Compound  Space group  Case  Functional  Remark  Result
gas-phase oxidative addition Ru(chd)(CO)2 + H2 → RuH2(chd)(CO)2  -  chd: 1,3-cyclohexadiene  ωB97X-D3(BJ)  a species has a lower, rearranged form; the path may end in a higher isomer of the product  ΔS_r(T = 298 K, P = 1 bar) -118.0 J/(mol K); change in zero-point energy on reaction 14.8 kJ/mol
beta-Ga2O3  C2/m  N on O's site, on the O site with 3 Ga neighbours at a mean 1.91 Å, net spin 1 μB at charge +4 and 0 μB at charge +3  r²SCAN  it has rearranged away from the named sites; the same atoms are lower as another defect; one charge is never the lowest (negative U); the spin is unsure; this method missed its lab check  (3+/4+) level relative to the valence band maximum 0.19 eV; (3+/4+) level's depth below the conduction band minimum 2.83 eV
amorphous SiO2 with 4.1 OH per nm²  -  Mg atom (bonded to 6 C, and to 2 O of the surface) of intact adsorbed MgCp2, coverage 0.69 per nm²  PBEsol ΔSCF on r2SCAN+rVV10 geometries  its lab check passed, but had no case like this; one small patch, and a learned potential made the glass; the surface is metastable, as it has a lower form; partly dissociated, with a bond stretched by over 18%; its calibration, in a metal, may not carry over  BE(Mg 2p3/2) relative to E_vac of the surface prior to adsorption (single-line experimental calibration) 55.62 eV
gaseous tetrafluorooxotungsten (WOF4)  -  W atom (bonded to O and 4 F), molecule in isolation  HSE06 ΔSCF on r2SCAN+rVV10 geometries  its lab check passed, but lacked some of these elements; its calibration, in a metal, may not carry over; functionals disagree widely; less sure for a transition metal in a compound  W 4f7/2 core ionization energy (vacuum-level reference, calibrated using one measured peak) 45.36 eV
NH2NH adsorbed on Mo(110) precovered with 2.9 (CH3)3CN per nm²  -  1.75 nm² cell  RPBE//rev-vdW-DF2  the same calculation in rev-vdW-DF2 missed its lab check on clean surfaces; the clean surface's cell may differ in width  adsorption energy penalty vs. the clean surface (positive = weaker binding) 0.69 eV
beta-Si3N4 (0001) surface, 6.0 NH2/nm² + 6.0 NH/nm²  -  reaction N-SiH2(NEt2)* + H → N-SiH2(NEtCHMe)* + H2 (hydrogen abstraction by a radical; following N-H* + SiH2(NEt2)2 → N-SiH2(NEt2)* + HNEt2; the grafted Si is bonded to one NH of the surface), 1.50 nm² surface cell  RPBE//r2SCAN+rVV10  not checked against measurements  energy of adsorption before reaction, with negative values for bound states 0.02 eV; reaction energy ΔE, separated reactants → separated products -0.74 eV; energy of the adsorbed products relative to the separated reactants, before desorption -0.73 eV; desorption energy of the gaseous product -0.01 eV
Al  Fm-3m  pair of H atoms occupying interstitial sites, 108-site supercell, pair separation 1.93 Å, 3 common host neighbors, one H coordinated by 4 Al and the other by 6 Al  r²SCAN  -  change in relaxation volume upon pair formation -1.7 Å3; largest shift in position of any host atom 0.14 Å; lower of the 2 different partial charges on hydrogen from Bader analysis -1.30 e; Bader charge on H (higher of 2 distinct values) -1.13 e; distance from hydrogen to the closest aluminum atom (lesser of 2 distinct values) 1.80 Å; distance from hydrogen to the closest aluminum atom (greater of 2 distinct values) 1.95 Å
Ir  Fm-3m  free-standing (111) nanofilm (thickness 1.78 nm), slab of 8 atomic layers, ordered O adlayer (7.8 atoms/nm²) on the top surface, 300 K, transport along [10-1]  r²SCAN  not checked against measurements  ballistic electrical conductance per unit width with a rigid -0.2 eV shift of the Fermi level 33.2 G₀/nm; ballistic electrical conductance per unit width with a rigid -0.1 eV shift of the Fermi level 32.0 G₀/nm; ballistic electrical conductance per unit width with a rigid +0.1 eV shift of the Fermi level 31.8 G₀/nm; ballistic electrical conductance per unit width with a rigid +0.2 eV shift of the Fermi level 31.0 G₀/nm
low-density non-crystalline InGaZnO4 (mass density 5.53 g/cm³)  -  Ga atom (bonded to 5 O; 3.90 Å from the defect) at interstitial H (charge -1; as a hydroxyl; nearest metals In at 2.5 Å, In at 2.7 Å, Ga at 2.9 Å, In at 3.0 Å and Ga at 3.0 Å)  r²SCAN  not checked against measurements; a learned potential made the glass; it may ionize in a larger cell; metals trap two of the electrons, and in HSE06 such forms are almost never as stable as charge +1; without the cell's charged background, about 0.2 eV higher per unit of positive charge; with the core hole its sign may differ  initial-state contribution to the Ga 1s binding energy shift from the average over Ga atoms in the defect-free film 0.00 eV; initial-state ΔBE(Ga 1s) vs. the same atom without the defect 0.10 eV
gas-phase reaction SiH3(CH2Ph) → SiH3 + CH2Ph  -  -  r2SCAN-D4//PBE0-D3(BJ)  -  bond dissociation energy at 298 K (as an enthalpy) 280.0 kJ/mol
Ru(CO)3 + SiH4 → RuH(SiH3)(CO)3 (gas phase, oxidative addition)  -  -  ωB97M-V//ωB97X-D3(BJ)  this method missed its lab check on transition metals' reaction enthalpies  enthalpy of reaction at 298 K -169.1 kJ/mol; ΔG_r at 1 bar and 100 °C -113.7 kJ/mol; ΔG_r at 1 bar and 200 °C -98.6 kJ/mol; ΔG_r at 1 bar and 300 °C -83.7 kJ/mol; ΔG_r at 1 bar and 400 °C -68.9 kJ/mol
wurtzite ZnO  -  Pt_Zn center, charge +2, spin 1, about C3v symmetry, nucleus: Zn with 4 O at 1.92 to 2.07 Å, 3.04 Å from the atom with the most spin, mean of 3 alike  r2SCAN on HSE06 geometries  the ground state is unsure; the isotropic part lacks core polarization  ⁶⁷Zn isotropic hyperfine interaction A_iso -2.85 MHz; ⁶⁷Zn anisotropic hyperfine constant b (A∥ = a + 2b) 0.06 MHz
amorphous Ga-Zn mixed oxide with a molar Ga-to-Zn ratio of 1:5  -  O atom (neighbours Zn at 1.86 Å (which has 4 O), Zn at 1.87 Å (3 O), Zn at 1.95 Å (4 O); 2.81 Å from the defect) at an O vacancy holding two H (charge 0; as two H on metals; the missing O was bonded to 4 Zn; nearest metals Zn at 1.7 Å, Zn at 1.8 Å, Zn at 2.8 Å, Zn at 2.9 Å and Zn at 3.7 Å)  r2SCAN ΔSCF  not checked against measurements; a learned potential made the glass  O 1s chemical shift in binding energy, referenced to the average of all O sites in the defect-free film -0.48 eV
amorphous Ga-Zn oxide (Ga:Zn = 5:1)  -  Ga atom (bonded to 5 O; to 4 O without the defect; 3.61 Å from the defect) at an O vacancy (charge +2; the missing O was bonded to 4 Ga; nearest metals Ga at 1.9 Å, Ga at 2.1 Å, Ga at 2.2 Å, Ga at 2.4 Å and Ga at 3.6 Å)  LAK on r2SCAN geometries  such values missed their lab check; a learned potential made the glass; the sign means little, as η is near 1  ⁷¹Ga NMR quadrupolar coupling parameter C_Q -15.4 MHz
gaseous RuCl3(OH)  -  name: trichloro(hydroxo)ruthenium  ωB97X-D3(BJ)  -  maximum Cl–Ru–O valence angle 118 deg
Co(CO)2(NO)* dissociation into Co(CO)(NO)* and CO* on the Al/Co-terminated CoAl(110) surface  -  -  harmonic transition-state theory on rev-vdW-DF2  this method missed its lab check on barriers  log10 of the forward rate constant in s⁻¹ at 200 °C 9.3; log10 of the forward rate constant in s⁻¹ at 300 °C 9.9; log10 of the forward rate constant in s⁻¹ at 400 °C 10.2; log10 of the reverse rate constant in s⁻¹ at 300 °C, per site at unit coverages 6.7
the gas-phase dissociative ionization e⁻ + CO(OH)2 → HOCO + OH⁺ + 2 e⁻  -  parent molecule: carbonic acid  PBE0-D3(BJ)//ωB97X-D3(BJ)  -  thermodynamic threshold energy at 0 K 17.70 eV
the gas-phase reaction TiF4(SMe2) → TiF4 + Me2S  -  -  a collision-limit estimate on ωB97M(2)//PBE0-D3(BJ)  not checked against measurements  upper bound on log10(k∞/s⁻¹) at 200 °C 11.7; upper bound on log10(k∞/s⁻¹) at 300 °C 12.7
SrPdTl2  Cmcm  after r2SCAN structural relaxation, unit cell with a < c < b  LAK  -  average carrier speed at the Fermi level 6.69 ×10⁵ m/s
theta-Al2O3  -  N_O-V_Al associate, charge-state-specific ground-state geometry  DD-r2SCAN  not checked against measurements  (2-/0) level relative to the valence band maximum 3.63 eV; pressure coefficient of ε(0/-2) − E_V -10 meV/GPa; pressure coefficient of the energy separation from the (0/-2) level up to the CBM 55 meV/GPa
Si substituting for Al at the Σ5 (310)[001] symmetric tilt grain boundary in RuAl with the CsCl structure  -  lowest-energy site, one solute atom per 0.84 nm²  r²SCAN  -  r_min(Si–Ru) measured from the solute 2.36 Å; r_min(Si–Al) measured from the solute 2.76 Å; Bader charge of the silicon solute 0.70 e; Si solute Voronoi volume 12.5 Å3
amorphous In-Zn mixed oxide with a molar In-to-Zn ratio of 1:1  -  In atom (neighbours O at 2.13, 2.14, 2.16, 2.20, 2.31 and 2.43 Å; nearest metal Zn at 3.11 Å; 4.53 Å from the defect) at an O vacancy (charge +1; the missing O was bonded to 3 In and 1 Zn; nearest metals In at 2.1 Å, In at 2.5 Å, Zn at 2.6 Å, In at 2.9 Å and Zn at 3.4 Å)  r²SCAN  not checked against measurements; a learned potential made the glass; it may ionize in a larger cell; this method's Ga and In couplings were 30 to 70% too small in two measured radicals; the isotropic part lacks core polarization; this form is never the stable one in HSE06  isotropic hyperfine interaction with the indium-115 nucleus 98.0 MHz; ¹¹⁵In hyperfine interaction along the principal axis of weakest coupling 95.0 MHz; ¹¹⁵In HFCC (intermediate-magnitude principal component) 96.0 MHz; ¹¹⁵In A-tensor principal value (largest by absolute value) 103 MHz
the reaction cyclo[C(C)CHCHC(CC)CHCH]* → CHCHC(CC)CHCHCC* on Ru(0001)  -  -  r2SCAN+rVV10//rev-vdW-DF2  not checked against measurements  ΔE_rxn (species adsorbed separately) 0.55 eV
TiN  Fm-3m  Cu migration by the vacancy mechanism, on N's site, paired with a vacancy of N  PBEsol on r2SCAN geometries  not checked against measurements  solute–vacancy binding energy (positive = attractive) 0.03 eV
GeF2(NH2)⁺ + NH2 + 2e⁻ channel in electron ionization of gas-phase GeF2(NH2)2  -  -  B2GP-PLYP-D3(BJ)//ωB97X-D3(BJ)  not checked against measurements  thermodynamic threshold energy at 0 K 12.27 eV
first intermediate in the aqueous cleavage of the Ge-Si bond of Ge(SiH3)(OH)2-SiH3 (a cluster model of SiGe) by F⁻  -  3 further explicit waters, etchant at 1 mol/L, associative path; at this point: adduct  B3LYP-D4/C-PCM  -  Ge(central)–Si(leaving) bond length 2.386 Å; length of the new Ge-F bond 2.293 Å; angle between the newly formed bond and the leaving-group bond 78 deg
In(CH3)3 + HI → In(CH3)2I + CH4 (gas-phase protonolysis)  -  -  ωB97M-V//ωB97X-D3(BJ)  this method missed its lab check on activation energies  H(TS) − H(separated reactants) at 298 K on the singlet (S = 0) surface 13.6 kJ/mol
interstitial N at the Σ11 (113)[1-10] symmetric tilt grain boundary in L12 Al3Sc  -  lowest-energy site, one solute atom per 1.11 nm²  r²SCAN  -  r_min(N–Al) measured from the solute 1.92 Å; r_min(N–Sc) measured from the solute 2.17 Å; Bader charge of the nitrogen solute -2.48 e; N solute Voronoi volume 10.2 Å3
wurtzite GaN  -  V_N center, spin-polarized, total moment 1 μB at charge state +2 and 0 μB at charge state +1  DD-r2SCAN  one charge is never the lowest (negative U)  (+/2+) level relative to the valence band maximum 0.68 eV; (+/2+) level's depth below the conduction band minimum 3.01 eV
amorphous In-Ga mixed oxide with a molar In-to-Ga ratio of 1:1  -  O atom (bonded to 1 In and 2 Ga; to 2 In and 2 Ga without the defect; 3.96 Å from the defect) at an O vacancy (charge +2; the missing O was bonded to 1 In and 2 Ga; nearest metals In at 2.1 Å, Ga at 2.2 Å, Ga at 2.3 Å, Ga at 2.7 Å and Ga at 3.2 Å)  LAK on r2SCAN geometries  such values missed their lab check; a learned potential made the glass; includes a lasting rearrangement of the glass  ¹⁷O quadrupole coupling constant (C_Q) 4.44 MHz
aqueous oxidation of the Si-H bond of Si(AsH2)(SiH3)(OH)-H (a cluster model of silicon with arsenic) by HO2⁻  -  1 M etchant, +3 explicit H2O, multi-step oxidation  ωB97M-V/SMD//B3LYP-D4  this method missed its lab check; probably too high, as this functional overestimates saddles with a long O-O bond  ΔG(TS2) vs. separated reactants (H–O forming, Si–H and O–O breaking, 25 °C) 64.1 kJ/mol
Langmuir–Hinshelwood step MoF5* + H* → MoF4* + HF* on the Si-terminated (10-11) plane of hexagonal-phase MoSi2  -  -  optB88-vdW//rev-vdW-DF2  this method puts whole depositions too far uphill; the surface itself rearranges  ΔE_rxn (species adsorbed separately) 0.93 eV